{"compound": "ferroelectric orthorhombic HfO2", "system": "Mg–Ta defect pair (Mg_Hf–Ta_Hf), charge 0, spin 1/2, about C1 symmetry, nucleus: Ta with 7 O at 1.86 to 2.22 Å, part of the defect, 3.49 Å from the atom with the most spin", "method": "r2SCAN on HSE06 geometries", "remark": "this charge is never the stable one; the electron may be partly the host's own", "net spin on the atom (in its Voronoi cell) [electrons]": -0.001}
{"compound": "amorphous In-Ga-Zn oxide (In:Ga:Zn = 5:1:3)", "system": "In atom (bonded to 4 O; to 5 O without the defect; 2.02 Å from the defect) at an O vacancy (charge 0; the missing O was bonded to 2 In and 2 Zn; nearest metals Zn at 1.6 Å, Zn at 1.7 Å, In at 2.0 Å, In at 2.3 Å and Ga at 3.3 Å)", "method": "DFT-r2SCAN", "remark": "not checked against measurements; a learned potential made the glass; the structure isn't a minimum in HSE06; with the core hole its sign may differ", "initial-state In 1s binding-energy shift (relative to its element's mean in the defect-free film) [eV]": 0.72, "initial-state In 1s binding-energy shift (relative to the same atom without the defect) [eV]": 0.40}
{"compound": "InAl7N8", "space_group": "Cm", "system": "Pb on Al's site, an ordered alloy, on the 2a site with 4 N neighbours at a mean 1.91 Å", "method": "DFT-HSE06", "distance from the Pb atom to its nearest neighbour, N (charge +1) [Å]": 2.11, "displacement of the Pb atom from the lattice site (charge +1) [Å]": 0.01, "distance from the Pb atom to its nearest neighbour, N (charge 0) [Å]": 2.19, "displacement of the Pb atom from the lattice site (charge 0) [Å]": 0.06, "distance from the Pb atom to its nearest neighbour, N (charge -1) [Å]": 2.27, "displacement of the Pb atom from the lattice site (charge -1) [Å]": 0.14}
{"compound": "gas-phase reaction Hf(MeCp)2(CH3)2 + SiH3OSiOSiH3 → Hf(Si(CH3)(OSiH3)2)(MeCp)2(CH3)", "system": "second reactant: a molecular model of a twofold Si, which is a silylene; surface modeled: silica", "method": "transition-state theory with Eckart tunneling on PBE0-D3(BJ)//ωB97X-D3(BJ)", "remark": "not checked against measurements; overstated, as the saddle lies below the reactants", "log10 of the rate constant in cm³ molecule⁻¹ s⁻¹ (100 °C, high-pressure limit)": -13.3, "log10 of the rate constant in cm³ molecule⁻¹ s⁻¹ (200 °C, high-pressure limit)": -14.0, "log10 of the rate constant in cm³ molecule⁻¹ s⁻¹ (300 °C, high-pressure limit)": -14.4, "log10 of the rate constant in cm³ molecule⁻¹ s⁻¹ (400 °C, high-pressure limit)": -14.7}
{"compound": "perovskite SrZrO3 with 1 Al substituting for Zr and 1 H interstitial per 8 formula units", "system": "lowest-energy configuration found, zero stress, space group P1, pseudocubic axes a ≤ b ≤ c, single-domain response at 0 K and constant strain", "method": "DFT (LDA)", "remark": "not checked against measurements; the cell is polar, so this may be a frozen ferroelectric's response", "permittivity between fields of ±1 MV/cm (along c)": 39.8, "polarization induced by 1 MV/cm (along c, in the stiffer sense) [μC/cm²]": 3.43, "energy density stored at 1 MV/cm (along c, in the stiffer sense) [J/cm³]": 1.70, "polarization induced by 1 MV/cm (along c, in the softer sense) [μC/cm²]": 3.44, "energy density stored at 1 MV/cm (along c, in the softer sense) [J/cm³]": 1.70}
{"compound": "zinc blende GaP", "system": "Sb on the Ga site, charge 0, atom: P with 3 Ga at 2.32 to 2.36 Å and 1 Sb at 2.63 Å, 2.6 Å from the defect", "method": "DFT-r2SCAN", "Bader charge of P (ground state) [e]": -0.81, "change in the Bader charge of P (from the perfect crystal) [e]": -0.01}
{"compound": "α-quartz SiO2", "system": "S on the O site", "method": "r2SCAN with HSE06 band edges", "remark": "an unsure finite-size correction; the carriers may be the host's own; a charge may not be stable; the host's gap may be too narrow", "transition level above valence band (+2/+1) [eV]": 0.45, "transition level below conduction band (+2/+1) [eV]": 7.35}
{"compound": "the reaction H2* + I* → HI* + H* on Al/Cu-terminated θ-CuAl2(101)", "method": "r2SCAN+rVV10//rev-vdW-DF2", "remark": "the same calculation in rev-vdW-DF2 missed its lab check", "activation barrier from the separately adsorbed reactants [eV]": 1.32}